Formula  Symmetry  Theory  Result
Ba(OH)2·H2O  Pmc21  r²SCAN+rVV10  volume 10.3 Å3/atom
orthorhombic NaCuZrS3  No. 63  r²SCAN  magnetization M 0.00 μB/atom
NaLuSe2  R-3m  DD-r²SCANH with spin-orbit coupling  calculated E_gap 3.17 eV
BaPtSn2As  I4mm  PBE  mass density 8.24 g/cm3; ΔE vs. competing phases 21 meV/atom; atomization energy per atom 4.04 eV per atom; electronic DOS g(E_F) 0.25 per eV per atom
monoclinic K4Cr3O6Cl7  No. 12  r²SCAN  mass density 2.13 g/cm3; atomization energy per atom 3.84 eV per atom
rhombohedral YHBr  No. 166  r²SCAN+rVV10  IP of the freestanding monolayer 3.28 eV; vacuum level offset ΔE_vac between the two sides of an isolated layer 0.00 eV; calculated bulk-to-monolayer band-gap widening 0.00 eV; total magnetic moment per area of an isolated single layer 0 μB per nm²; energy per unit area required to peel a layer from the bulk 14.2 meV Å⁻²
monoclinic Lu4Ta2O11  No. 8  r²SCAN  formation energy -3.59 eV per atom
rhombohedral KAg2I3  No. 160  HSEsol  volume 37.1 Å3/atom